Calculated properties

Within PBE0-D3(BJ)/SMD//B3LYP-D4, the Si-N bond-breaking step in wet etching of SiCN (modeled by the SiF3-NHCH3 cluster) by liquid water (in neat water with 3 additional explicit waters, associative route) (remark: this method missed its lab check) is found to have a relative Gibbs energy of the pre-reactive complex (25 °C, separated reactants as zero) of 22.9 kJ mol⁻¹, a G(first intermediate, adduct) − G(separated reactants) at 25 °C of 10.1 kJ mol⁻¹, a free energy of intermediate 2 (an adduct) with respect to the isolated reactants at 25 °C of 13.2 kJ mol⁻¹, a free energy of adduct intermediate IM3 with respect to the isolated reactants at 25 °C of -54.3 kJ mol⁻¹, a free energy of the Si–N bond-breaking transition state TS4 relative to the isolated reactants at 25 °C of -4.4 kJ mol⁻¹ and a Gibbs free energy of the product complex relative to the separated reactants at 25 °C of -91.5 kJ mol⁻¹.
the aqueous cleavage of the Si-N bond of Si(NHSiH3)(NH2)2-NHSiH3 (a cluster model of silicon nitride) by HO2⁻ (keeping its O-O bond) (3 further explicit waters, etchant at 1 mol/L, associative path) was studied in PBE0-D3(BJ)/SMD//B3LYP-D4 (remark: this method missed its lab check), where its relative Gibbs energy of the pre-reactive complex (25 °C, separated reactants as zero) equals 15.1 kJ mol⁻¹, its G(adduct intermediate) − G(separated reactants) at 25 °C equals 38.0 kJ mol⁻¹, its ΔG(TS2, Si–N cleavage + H transfer) vs. separated reactants at 25 °C equals 50.3 kJ mol⁻¹ and its Gibbs free energy of the product complex relative to the separated reactants at 25 °C equals -16.6 kJ mol⁻¹.
the aqueous-phase reaction of HF plus H3O⁺ with the titanium silicate model cluster Ti(OH)3–OSi(OH)3 that breaks the Ti–O bond (microsolvated by 3 additional H2O, c(preassociated etchant) = 1 mol/L, entering ligand first adds to the metal center) was studied in PBE0-D3(BJ)/SMD//B3LYP-D4 (remark: this method missed its lab check; includes the metal's uptake of water; the metal may hold too few waters; forms with a further bridge, which can be much lower, were left out), where its relative Gibbs energy of the pre-reactive complex (25 °C, separated reactants as zero) equals -13.6 kJ mol⁻¹, its Gibbs free energy of the first intermediate (bond intact, new non-water ligand on the metal) relative to the separated reactants at 25 °C equals -52.2 kJ mol⁻¹, its relative Gibbs energy ΔG of INT2 (bond uncleaved, incoming non-water group bound to the metal, 25 °C, separated reactants as zero) equals -24.9 kJ mol⁻¹ and its relative Gibbs energy of TS3 (Ti-O scission, 25 °C, separated reactants = 0) equals -16.4 kJ mol⁻¹.
F⁻(aq) cleavage of Si-O in Si(CH2OH)(OH)2-OSiH3, a model cluster for a low-k film or a monolayer of silane (extra explicit waters: 3, etchant: 1 M, mechanism: associative) was studied in ωB97M-V/C-PCM//B3LYP-D4 (remark: this method missed its lab check), where its relative Gibbs energy of the pre-reactive complex (25 °C, separated reactants as zero) equals 6.2 kJ mol⁻¹, its Gibbs free energy of the first transition state (Si-F bond formation) relative to the separated reactants at 25 °C equals 28.2 kJ mol⁻¹, its G(adduct intermediate) − G(separated reactants) at 25 °C equals 13.4 kJ mol⁻¹, its ΔG_TS2 relative to the free reactants (Si-O breaking, T = 25 °C) equals 50.4 kJ mol⁻¹ and its Gibbs free energy of the product complex relative to the separated reactants at 25 °C equals 22.3 kJ mol⁻¹.
the wet-etch step in which H3PO4 in water breaks the Hf-O bond of the HfO2 cluster model Hf(OH)3-OHf(OH)3 (2 additional explicit water molecules, 1 M etchant, pathway in which the metal first binds the incoming group) was studied in r2SCAN-D4/SMD//B3LYP-D4 (remark: this method missed its lab check; includes the metal's uptake of water; the metal may hold too few waters; forms with a further bridge, which can be much lower, were left out), where its relative Gibbs energy of the pre-reactive complex (25 °C, separated reactants as zero) equals -81.8 kJ mol⁻¹, its Gibbs free energy of the first transition state (Hf-O bond formation) relative to the separated reactants at 25 °C equals -68.5 kJ mol⁻¹, its Gibbs free energy of the first intermediate (bond intact, new non-water ligand on the metal) relative to the separated reactants at 25 °C equals -80.7 kJ mol⁻¹, its relative Gibbs energy ΔG of INT2 (bond uncleaved, incoming non-water group bound to the metal, 25 °C, separated reactants as zero) equals -127.4 kJ mol⁻¹, its Gibbs free energy of TS3 (H transfer) relative to the separated reactants at 25 °C equals -115.4 kJ mol⁻¹ and its Gibbs free energy at 25 °C of the 3rd intermediate (bond uncleaved, newly coordinated non-aqua ligand on the metal) minus that of the isolated reactants equals -126.7 kJ mol⁻¹.
Within PBE0-D3(BJ)/SMD//B3LYP-D4, the aqueous oxidation of the Si-Si bond of SiH(OH)-SiH2 in the ring SiH(OH)(SiH2)5 (a cluster model of amorphous silicon) by peracetic acid (3 further explicit waters, etchant at 1 mol/L, multistep oxidation) (remark: this method missed its lab check) is found to have a relative Gibbs energy of the pre-reactive complex (25 °C, separated reactants as zero) of 14.5 kJ mol⁻¹, a G(adduct intermediate) − G(separated reactants) at 25 °C of 66.1 kJ mol⁻¹, a Gibbs free energy of TS2 (Si–O bond formation, Si–Si and O–O bond cleavage) relative to the separated reactants at 25 °C of 70.9 kJ mol⁻¹ and a Gibbs free energy of the product complex relative to the separated reactants at 25 °C of -481.9 kJ mol⁻¹.
the Si–H bond-breaking reaction in the aqueous acid hydrolysis of SiF3-H by H3O⁺ (extra explicit waters: 3, etchant: 1 M, mechanism: associative) was studied in DLPNO-CCSD(T)/CBS//B3LYP-D4 plus ωB97M-V/SMD solvation (remark: this method missed its lab check; probably too high, as the hydronium must stay beside the bond), where its relative Gibbs energy of the pre-reactive complex (25 °C, separated reactants as zero) equals 37.2 kJ mol⁻¹, its Gibbs energy of the first transition state relative to the separated reactants (2 Si-O bonds form and H transfer, 25 °C) equals 100.6 kJ/mol, its G(adduct intermediate) − G(separated reactants) at 25 °C equals 72.4 kJ mol⁻¹, its Gibbs free energy of TS2 (Si–H bond cleavage with H transfer) relative to the separated reactants at 25 °C equals 117.0 kJ mol⁻¹ and its Gibbs free energy of the product complex relative to the separated reactants at 25 °C equals -39.7 kJ mol⁻¹.
Within LC-ωPBE-D3(BJ)/SMD//B3LYP-D4, the aqueous cleavage of the Hf-O bond of Hf(OH)3-OY(OH)2(H2O) (a cluster model of doped or mixed HfO2) by HF (3 further explicit waters, etchant at 1 mol/L, a path on which the metal first binds the new group) (remark: this method missed its lab check; includes the metal's uptake of water; the metal may hold too few waters; forms with a further bridge, which can be much lower, were left out) is found to have a relative Gibbs energy of the pre-reactive complex (25 °C, separated reactants as zero) of -123.3 kJ mol⁻¹, a ΔG(TS2, Hf–O cleavage + H transfer) vs. separated reactants at 25 °C of -102.0 kJ mol⁻¹ and a Gibbs free energy of the product complex relative to the separated reactants at 25 °C of -132.8 kJ mol⁻¹.
the aqueous Si-N bond scission in Si(OSiH3)2(NH2)-NHSiH3, a silicon oxynitride cluster, by HF in the presence of H3PO4 (microsolvated by 3 additional H2O, c(preassociated etchant) = 1 mol/L, associative path) was studied in ωB97M-V/C-PCM//B3LYP-D4 (remark: this method missed its lab check), where its relative Gibbs energy of the pre-reactive complex (25 °C, separated reactants as zero) equals 9.4 kJ mol⁻¹, its Gibbs free energy of the first transition state (Si-O bond formation) relative to the separated reactants at 25 °C equals 20.5 kJ mol⁻¹, its G(first intermediate, adduct) − G(separated reactants) at 25 °C equals -11.8 kJ mol⁻¹, its ΔG(TS2, 2 H transfers) vs. separated reactants at 25 °C equals 16.3 kJ mol⁻¹, its free energy of intermediate 2 (an adduct) with respect to the isolated reactants at 25 °C equals -19.5 kJ mol⁻¹ and its ΔG‡ of TS3 for Si–F formation with H transfer at 25 °C, measured from the separated reactants equals 22.0 kJ mol⁻¹.
the aqueous cleavage of the Si-O bond of SiF3-OTi(OH)3 (a cluster model of a silicate of Ti) by H3PO4 (3 further explicit waters, etchant at 1 mol/L, associative path) was studied in r2SCAN-D4/SMD//B3LYP-D4 (remark: this method missed its lab check; includes the metal's uptake of water; the metal may hold too few waters; forms with a further bridge, which can be much lower, were left out), where its relative Gibbs energy of the pre-reactive complex (25 °C, separated reactants as zero) equals -2.0 kJ mol⁻¹, its Gibbs free energy of the first transition state (Si-O bond formation) relative to the separated reactants at 25 °C equals 9.2 kJ mol⁻¹, its G(first intermediate, adduct) − G(separated reactants) at 25 °C equals -16.2 kJ mol⁻¹, its ΔG(TS2, 2 H transfers) vs. separated reactants at 25 °C equals 22.6 kJ mol⁻¹, its free energy of intermediate 2 (an adduct) with respect to the isolated reactants at 25 °C equals 14.5 kJ mol⁻¹ and its Gibbs free energy of the product complex relative to the separated reactants at 25 °C equals 13.1 kJ mol⁻¹.
Si-C bond cleavage of the Si(OH)3-CH2OH cluster by the HF2⁻ anion in aqueous solution (pristine or plasma-exposed low-k film model) (extra explicit waters: 3, etchant: 1 M, mechanism: associative) was studied in PBE0-D3(BJ)/SMD//B3LYP-D4 (remark: this method missed its lab check), where its relative Gibbs energy of the pre-reactive complex (25 °C, separated reactants as zero) equals 6.6 kJ mol⁻¹.
Within LC-ωPBE-D3(BJ)/SMD//B3LYP-D4, hydrated HF and H3O⁺ cleaving the Ge-Ge bond of GeH(GeH3)(OH)-GeH3, a cluster model of Ge (microsolvated by 3 additional H2O, c(preassociated etchant) = 1 mol/L, associative path) (remark: this method missed its lab check) is found to have a relative Gibbs energy of the pre-reactive complex (25 °C, separated reactants as zero) of 5.9 kJ mol⁻¹, a ΔG at 25 °C from the separated reactants to the first transition state (Ge–F bond formation with hydrogen transfer) of 11.0 kJ mol⁻¹, a G(first intermediate, adduct) − G(separated reactants) at 25 °C of 9.1 kJ mol⁻¹, a ΔG(separated reactants → TS2) for Ge–Ge bond cleavage at 25 °C of 156.1 kJ mol⁻¹, a ΔG of the second intermediate vs. separated reactants (bond broken, new group bound to the center, 25 °C) of 157.7 kJ mol⁻¹ and a Gibbs free energy of the product complex relative to the separated reactants at 25 °C of -2.5 kJ mol⁻¹.
Within ωB97M-V/SMD//B3LYP-D4, Si–C bond cleavage by aqueous NH2O⁻ in the low-k organosilicate cluster model Si(OH)F2-CH3 (extra explicit waters: 3, etchant: 1 M, mechanism: associative) (remark: this method missed its lab check) is found to have a relative Gibbs energy of the pre-reactive complex (25 °C, separated reactants as zero) of -27.2 kJ mol⁻¹, a Gibbs energy of the first transition state relative to the separated reactants (2 Si-O bonds form and H transfer, 25 °C) of 69.5 kJ/mol, a G(adduct intermediate) − G(separated reactants) at 25 °C of 20.6 kJ mol⁻¹, a ΔG(isolated reactants → transition state 2) for Si–C cleavage accompanied by H transfer at 25 °C of 87.1 kJ mol⁻¹ and a Gibbs free energy of the product complex relative to the separated reactants at 25 °C of -127.4 kJ mol⁻¹.
Within ωB97M-V/C-PCM//B3LYP-D4, the aqueous cleavage of the Si-O bond of Si(CH3)2-O in the ring Si(CH3)2O(SiH2O)2 (a cluster model of a low-k organosilicate) by HF with H3O⁺ (adduct-free direct pathway, 1 M etchant as a preformed complex, 3 added explicit waters) (remark: this method missed its lab check) is found to have a relative Gibbs energy of the pre-reactive complex (25 °C, separated reactants as zero) of 32.8 kJ mol⁻¹, a relative Gibbs energy of the TS at 25 °C (Si-F formation, Si-O cleavage and 3 H transfers, separated reactants = 0) of 96.9 kJ mol⁻¹ and a Gibbs free energy of the product complex relative to the separated reactants at 25 °C of 3.3 kJ mol⁻¹.
the aqueous-phase reaction of HF with SiH(SiH3)2-SiH3 (Si cluster model) that breaks the Si-Si bond (extra explicit H2O: 2, etchant: 1 mol/L, pathway: direct, no adduct) was studied in r2SCAN-D4/SMD//B3LYP-D4 (remark: this method missed its lab check), where its relative Gibbs energy of the pre-reactive complex (25 °C, separated reactants as zero) equals 31.2 kJ mol⁻¹, its ΔG_TS vs. isolated reactants (Si–F formation + Si–Si scission + 3 H transfers, T = 25 °C) equals 132.6 kJ mol⁻¹ and its Gibbs free energy of the product complex relative to the separated reactants at 25 °C equals -23.7 kJ mol⁻¹.
Within PBE0-D3(BJ)/SMD//B3LYP-D4, the aqueous oxidation of the Ge-Si bond of Ge(SiH3)(OH)2-SiH3 (a cluster model of SiGe) by H2SO5 (3 further explicit waters, etchant at 1 mol/L, its parts already together, multistep oxidation) (remark: this method missed its lab check) is found to have a relative Gibbs energy of the pre-reactive complex (25 °C, separated reactants as zero) of -6.4 kJ mol⁻¹.
Within LC-ωPBE-D3(BJ)/SMD//B3LYP-D4, cleavage of the Si-N bond of Si(NHSiH3)2F-NHSiH3, a cluster model of Si3N4, by ethanoic acid in aqueous solution (extra explicit waters: 3, etchant: 1 M, mechanism: associative) (remark: this method missed its lab check) is found to have a relative Gibbs energy of the pre-reactive complex (25 °C, separated reactants as zero) of 27.0 kJ mol⁻¹, a Gibbs free energy of the first transition state (Si-O bond formation) relative to the separated reactants at 25 °C of 55.7 kJ mol⁻¹, a G(adduct intermediate) − G(separated reactants) at 25 °C of 23.4 kJ mol⁻¹, a ΔG_TS2 relative to the free reactants (Si-N breaking, T = 25 °C) of 46.5 kJ mol⁻¹ and a Gibbs free energy of the product complex relative to the separated reactants at 25 °C of -6.1 kJ mol⁻¹.
Within ωB97M-V/C-PCM//B3LYP-D4, silicon oxidation by aqueous H2O2 in the cluster approximation (Si-Si bond of Si(SiH3)F2-SiH3) (2 additional explicit water molecules, 1 M etchant, stepwise oxidation) (remark: this method missed its lab check) is found to have a relative Gibbs energy of the pre-reactive complex (25 °C, separated reactants as zero) of 19.6 kJ mol⁻¹, a G(adduct intermediate) − G(separated reactants) at 25 °C of 54.8 kJ mol⁻¹, a G_rel of TS2 (Si–O formation, Si–Si and O–O scission, 2 × H transfer, 25 °C, zero at isolated reactants) of 81.5 kJ mol⁻¹ and a Gibbs free energy of the product complex relative to the separated reactants at 25 °C of -533.3 kJ mol⁻¹.
Si–N bond rupture upon HF attack on the silicon nitride model compound SiF3-N(SiH3)2 in aqueous media (extra explicit waters: 4, etchant: 1 M, mechanism: associative) was studied in ωB97M-V/SMD//B3LYP-D4 (remark: this method missed its lab check), where its relative Gibbs energy of the pre-reactive complex (25 °C, separated reactants as zero) equals 33.9 kJ mol⁻¹, its G(first intermediate, adduct) − G(separated reactants) at 25 °C equals -8.0 kJ mol⁻¹, its G(TS2) − G(separated reactants) for H transfer at 25 °C equals 18.4 kJ mol⁻¹, its free energy of intermediate 2 (an adduct) with respect to the isolated reactants at 25 °C equals 6.1 kJ mol⁻¹, its free energy of the Si–O bond-forming transition state TS3 relative to the isolated reactants at 25 °C equals 16.6 kJ mol⁻¹ and its free energy of adduct intermediate IM3 with respect to the isolated reactants at 25 °C equals -32.9 kJ mol⁻¹.
the aqueous cleavage of the Sn-O bond of Sn(OH)3-OGa(OH)2(H2O) (a cluster model of an oxide of In, Ga, Zn or Sn, such as IGZO or ITO) by water (+3 explicit H2O, pure H2O, hydrolysis) was studied in r2SCAN-D4/SMD//B3LYP-D4 (remark: this method missed its lab check; includes the metal's uptake of water; the metal may hold too few waters; forms with a further bridge, which can be much lower, were left out), where its relative Gibbs energy of the pre-reactive complex (25 °C, separated reactants as zero) equals -84.4 kJ mol⁻¹ and its Gibbs free energy of the product complex relative to the separated reactants at 25 °C equals -68.8 kJ mol⁻¹.
the aqueous cleavage of the Si-O bond of Si(OH)2-O in the ring Si(OH)2O(SiH2O)2 (a cluster model of strained SiO2) by HO2⁻ (keeping its O-O bond) (extra explicit waters: 3, etchant: 1 M, mechanism: associative) was studied in ωB97M-V/C-PCM//B3LYP-D4 (remark: this method missed its lab check), where its relative Gibbs energy of the pre-reactive complex (25 °C, separated reactants as zero) equals -27.8 kJ mol⁻¹, its Gibbs free energy of the first transition state (Si-O bond formation) relative to the separated reactants at 25 °C equals 18.0 kJ mol⁻¹, its G(adduct intermediate) − G(separated reactants) at 25 °C equals -8.9 kJ mol⁻¹, its ΔG_TS2 relative to the free reactants (Si-O breaking, T = 25 °C) equals 22.2 kJ mol⁻¹ and its Gibbs free energy of the product complex relative to the separated reactants at 25 °C equals -20.5 kJ mol⁻¹.
Within LC-ωPBE-D3(BJ)/SMD//B3LYP-D4, Si–H oxidation in SiH(SiH3)2–H (Si cluster model) by H2O2(aq) (2 additional explicit water molecules, 1 M etchant, stepwise oxidation) (remark: this method missed its lab check) is found to have a relative Gibbs energy of the pre-reactive complex (25 °C, separated reactants as zero) of 28.8 kJ mol⁻¹, a Gibbs free energy of the first transition state (Si-O bond formation) relative to the separated reactants at 25 °C of 124.6 kJ mol⁻¹, a G(adduct intermediate) − G(separated reactants) at 25 °C of 118.6 kJ mol⁻¹, a relative free energy ΔG of transition state 2 (H–O formation with rupture of Si–H and O–O) at 25 °C with the separated reactants taken as zero of 160.9 kJ mol⁻¹ and a Gibbs free energy of the product complex relative to the separated reactants at 25 °C of -391.4 kJ mol⁻¹.
the aqueous cleavage of the Si-Si bond of SiH-Si at a corner of a ten-atom cage cut from silicon and capped with H, as on a (111) face (a cluster model of silicon) by OH⁻ (3 further explicit waters, etchant at 1 mol/L, associative path) was studied in PBE0-D3(BJ)/SMD//B3LYP-D4 (remark: this method missed its lab check), where its relative Gibbs energy of the pre-reactive complex (25 °C, separated reactants as zero) equals 29.2 kJ mol⁻¹, its Gibbs free energy of the first transition state (Si-O bond formation) relative to the separated reactants at 25 °C equals 60.0 kJ mol⁻¹, its G(first intermediate, adduct) − G(separated reactants) at 25 °C equals 35.0 kJ mol⁻¹, its ΔG of the second intermediate vs. separated reactants (bond broken, new group bound to the center, 25 °C) equals 32.1 kJ mol⁻¹, its Gibbs free energy of TS3 (H transfer) relative to the separated reactants at 25 °C equals 58.7 kJ mol⁻¹ and its Gibbs free energy of the product complex relative to the separated reactants at 25 °C equals -27.0 kJ mol⁻¹.
Within ωB97M-V/C-PCM//B3LYP-D4, the wet-etch step in which HF in water breaks the Si-Ge bond of the SiGe cluster model Si(GeH3)(OH)2-GeH3 (extra explicit waters: 4, etchant: 1 M, mechanism: associative) (remark: this method missed its lab check) is found to have a relative Gibbs energy of the pre-reactive complex (25 °C, separated reactants as zero) of 22.5 kJ mol⁻¹, a Gibbs free energy of the first transition state (Si-F bond formation and 3 H transfers) relative to the separated reactants at 25 °C of 62.4 kJ mol⁻¹, a G(first intermediate, adduct) − G(separated reactants) at 25 °C of 52.1 kJ mol⁻¹, a ΔG_TS2 relative to the free reactants (Si-Ge breaking, T = 25 °C) of 56.2 kJ mol⁻¹, a ΔG of the second intermediate vs. separated reactants (bond broken, new group bound to the center, 25 °C) of 46.3 kJ mol⁻¹ and a Gibbs free energy of the product complex relative to the separated reactants at 25 °C of -86.9 kJ mol⁻¹.
Within ωB97M-V/SMD//B3LYP-D4, the reaction in which aqueous H2O2 retains its O–O bond while splitting the Ti–N bond of a TiF3-NH2 cluster mimicking an oxidized titanium nitride surface (3 additional explicit water molecules, 1 M etchant, pathway in which the metal first binds the incoming group) (remark: this method missed its lab check; includes the metal's uptake of water; the metal may hold too few waters) is found to have a relative Gibbs energy of the pre-reactive complex (25 °C, separated reactants as zero) of -101.9 kJ mol⁻¹, a Gibbs free energy of the first intermediate (bond intact, new non-water ligand on the metal) relative to the separated reactants at 25 °C of -90.4 kJ mol⁻¹, a ΔG(TS2, 3 H transfers) vs. separated reactants at 25 °C of -67.6 kJ mol⁻¹, a relative Gibbs energy ΔG of INT2 (bond uncleaved, incoming non-water group bound to the metal, 25 °C, separated reactants as zero) of -114.0 kJ mol⁻¹, a G_rel of the 3rd TS (Ti–N bond scission with H transfer, T = 25 °C, zero at isolated reactants) of -69.7 kJ mol⁻¹ and a Gibbs free energy of the product complex relative to the separated reactants at 25 °C of -139.0 kJ mol⁻¹.
Within PBE0-D3(BJ)/SMD//B3LYP-D4, Zn-O bond breaking in Zn(OH)(H2O)2-OZn(OH)(H2O)2 by aqueous oxalic acid, (COOH)2, as a cluster model of an oxide of In, Ga, Zn or Sn (IGZO, ITO and the like) (3 additional explicit water molecules, 1 M etchant, pathway in which the metal first binds the incoming group) (remark: this method missed its lab check; includes the metal's uptake of water; the metal may hold too few waters; forms with a further bridge, which can be much lower, were left out) is found to have a relative Gibbs energy of the pre-reactive complex (25 °C, separated reactants as zero) of -76.3 kJ mol⁻¹ and a Gibbs free energy of the first intermediate (bond intact, new non-water ligand on the metal) relative to the separated reactants at 25 °C of -78.9 kJ mol⁻¹.
the aqueous cleavage of the Sn-O bond of SnF3-OSn(OH)3 (a cluster model of SnO2) by HF2⁻ (3 further explicit waters, etchant at 1 mol/L, a path on which the metal first binds the new group) was studied in ωB97M-V/C-PCM//B3LYP-D4 (remark: this method missed its lab check; includes the metal's uptake of water; the metal may hold too few waters; forms with a further bridge, which can be much lower, were left out), where its relative Gibbs energy of the pre-reactive complex (25 °C, separated reactants as zero) equals -189.7 kJ mol⁻¹, its ΔG at 25 °C from the separated reactants to the first transition state (Sn–F bond formation with hydrogen transfer) equals -142.0 kJ mol⁻¹, its Gibbs free energy of the first intermediate (bond intact, new non-water ligand on the metal) relative to the separated reactants at 25 °C equals -228.1 kJ mol⁻¹, its Gibbs energy of the second transition state relative to the separated reactants (Sn-F forms, Sn-O breaks and H transfer, 25 °C) equals -156.1 kJ/mol, its relative Gibbs energy ΔG of INT2 (bond uncleaved, incoming non-water group bound to the metal, 25 °C, separated reactants as zero) equals -247.4 kJ mol⁻¹ and its relative Gibbs energy of TS3 (Sn-O scission, 25 °C, separated reactants = 0) equals -167.2 kJ mol⁻¹.
the Ge(SiH3)2(OH)-SiH3 + HF2⁻ + NH4⁺ reaction (aqueous, Ge-Si cleavage, SiGe cluster model) (adduct-free direct pathway, 1 M etchant as a preformed complex, 3 added explicit waters) was studied in ωB97M-V/SMD//B3LYP-D4 (remark: this method missed its lab check), where its relative Gibbs energy of the pre-reactive complex (25 °C, separated reactants as zero) equals 21.6 kJ mol⁻¹, its Gibbs free energy of the intermediate (bond cleaved, new group on the central atom) relative to the separated reactants at 25 °C equals 154.7 kJ mol⁻¹ and its Gibbs free energy of the product complex relative to the separated reactants at 25 °C equals -9.3 kJ mol⁻¹.
the aqueous cleavage of the Si-H bond of SiH-H on an edge of a ten-atom cage cut from silicon and capped with H, as on a (100) face (a cluster model of silicon) by F⁻ with NH4⁺ (adduct-free direct pathway, 1 M etchant as a preformed complex, 3 added explicit waters) was studied in ωB97M-V/C-PCM//B3LYP-D4 (remark: this method missed its lab check), where its relative Gibbs energy of the pre-reactive complex (25 °C, separated reactants as zero) equals 38.4 kJ mol⁻¹, its ΔG(separated reactants → TS) at 25 °C for Si–H rupture accompanied by Si–F formation and H transfer equals 102.0 kJ mol⁻¹ and its Gibbs free energy of the product complex relative to the separated reactants at 25 °C equals -17.6 kJ mol⁻¹.
the aqueous oxidation of the Si-Si bond of SiF3-SiH2CH3 (a cluster model of carbon-doped silicon) by HO2⁻ (3 additional explicit water molecules, 1 M etchant, stepwise oxidation) was studied in r2SCAN-D4/SMD//B3LYP-D4 (remark: this method missed its lab check), where its relative Gibbs energy of the pre-reactive complex (25 °C, separated reactants as zero) equals 16.0 kJ mol⁻¹, its G(adduct intermediate) − G(separated reactants) at 25 °C equals -48.8 kJ mol⁻¹, its Gibbs free energy of TS2 (Si–O bond formation, Si–Si and O–O bond cleavage) relative to the separated reactants at 25 °C equals -48.3 kJ mol⁻¹ and its Gibbs free energy of the product complex relative to the separated reactants at 25 °C equals -600.4 kJ mol⁻¹.
the aqueous cleavage of the Ti-N bond of Ti(OH)3-NHTi(OH)3 (a cluster model of the oxidised surface of a nitride of Ti) by acetic acid (3 further explicit waters, etchant at 1 mol/L, a path on which the metal first binds the new group) was studied in ωB97M-V/C-PCM//B3LYP-D4 (remark: this method missed its lab check; includes the metal's uptake of water; the metal may hold too few waters; forms with a further bridge, which can be much lower, were left out), where its relative Gibbs energy of the pre-reactive complex (25 °C, separated reactants as zero) equals -43.7 kJ mol⁻¹, its Gibbs free energy of the first transition state (Ti-O bond formation) relative to the separated reactants at 25 °C equals -16.4 kJ mol⁻¹, its relative free energy of the pre-cleavage intermediate carrying a new non-aqua ligand on the metal (25 °C, sum of isolated reactants set to zero) equals -52.0 kJ mol⁻¹ and its Gibbs free energy of the product complex relative to the separated reactants at 25 °C equals -112.1 kJ mol⁻¹.
the cleavage of the Ge–O bond by HCl in water for the Ge(OH)F2-OSiH3 cluster model of oxidized SiGe (microsolvated by 3 additional H2O, c(preassociated etchant) = 1 mol/L, associative path) was studied in LC-ωPBE-D3(BJ)/SMD//B3LYP-D4 (remark: this method missed its lab check), where its relative Gibbs energy of the pre-reactive complex (25 °C, separated reactants as zero) equals 23.4 kJ mol⁻¹, its Gibbs free energy of the first transition state (Ge-Cl bond formation) relative to the separated reactants at 25 °C equals 26.6 kJ mol⁻¹, its G(first intermediate, adduct) − G(separated reactants) at 25 °C equals -6.5 kJ mol⁻¹, its ΔG‡ of TS2 (Ge–O bond making with H transfer, 25 °C) measured from the separated reactants equals 10.8 kJ mol⁻¹, its free energy of intermediate 2 (an adduct) with respect to the isolated reactants at 25 °C equals -15.5 kJ mol⁻¹ and its relative free energy of TS3 (2 H transfers, 25 °C, isolated reactants = 0) equals 9.0 kJ mol⁻¹.